| formula | symmetry | case | method | volume [Å³ per atom] |
|---|---|---|---|---|
| GaSc2N3 | #63 | Cmcm ordered phase, 44% dissimilar pairs | DFT (r2SCAN) | 12.7 |
| ZrPdAg | #107 | - | DFT (r2SCAN) | 18.0 |
| PdCuAsO | #129 | - | DFT (r2SCAN) | 16.5 |
| LaZrO2 | R-3m | - | DFT (r2SCAN) | 14.2 |